Simulation summary

VMoN2 (space group Pmm2) was studied in DFT-LDA (remark: doubtful: it includes the strain energy of another functional's geometry), where its enthalpy of mixing ΔH_mix from the P-6m2 end members MoN and VN equals -19.08 meV atom⁻¹.